Within r2SCAN+rVV10, Cs2NaYI6 (space group Fm-3m, #225) is found to have an energy above hull of 10 meV/atom, a cohesive energy of 3.26 eV/atom, a density of 4.26 g/cm³ and a formation energy with spin-orbit coupling of -1.667 eV/atom. Mo2As3 (space group C2/m, #12) was studied in r²SCAN, where its resistivity times mean free path along worst axis equals 55.5 ×10⁻¹⁶ Ω m². Ba2AlWO6 (space group I4/mmm) was studied in r2SCAN+U, where its electron effective mass equals 1.30 m_e. stannite-type Cu2CoGeSe4 was studied in r2SCAN shifted to the HSE06 gap, where its refractive index at long wavelengths equals 3.25, its electronic permittivity equals 10.5, its refractive index at 589 nm equals 3.71, its birefringence at long wavelengths equals 0.140, its birefringence at 589 nm equals 0.911 and its onset of direct absorption at 1 per μm equals 1.41 eV. Within r2SCAN+rVV10, Cd2Sb3I (space group C2/c) is found to have an electrons per atom (filled shells, I 5p) of 5.6 and a band centre from the valence band top (filled shells, I 5p) of -2.33 eV. Sc3PtGa2AlGe2 (space group Amm2) was studied in r²SCAN, where its volume equals 17 Å³/atom. C10H17N3O4 (space group P2_1, #4) was studied in r2SCAN+rVV10 shifted to the HSE06 gap, where its refractive index at long wavelengths equals 1.62, its electronic permittivity equals 2.63, its refractive index at 589 nm equals 1.64, its birefringence at long wavelengths equals 0.091, its birefringence at 589 nm equals 0.099 and its Abbe number equals 55. Within r²SCAN, Rh2AuSi (space group P4/mmm) is found to have an absorption of a small sphere in water (400 to 700 nm) of 16 μm²/μm³ and an absorption of a small sphere in water (700 to 1350 nm) of 5.4 μm²/μm³. La2Ir3Al5 (space group Ibam, #72) was studied in r²SCAN, where its plasma frequency equals 2.39 eV, its rms Fermi velocity equals 2.78 ×10⁵ m/s, its resistivity times mean free path equals 26.2 ×10⁻¹⁶ Ω m², its lowest plasma frequency equals 2.08 eV, its highest plasma frequency equals 2.63 eV and its resistivity times mean free path along best axis equals 21.9 ×10⁻¹⁶ Ω m². Within r2SCAN+rVV10, K2P2S6 (space group Immm, #71) is found to have a nearest neighbours (P–S) of 1.97 Å and a nearest neighbours (K–S) of 3.39 Å. TaVGeC (space group P63mc) was studied in r²SCAN, where its resistivity times mean free path along worst axis equals 15.1 ×10⁻¹⁶ Ω m². CsOH·3H2O (space group P21/c) was studied in r2SCAN+rVV10, where its bulk modulus equals 21 GPa.